First-principles data

Formula & Space group & Method & Valence-band separation E$_{v1}$ − E$_{v2}$ within the VBM spin channel [eV] \\
\hline
PbMnTeO6 & P312 & r2SCAN+U & 0.37 \\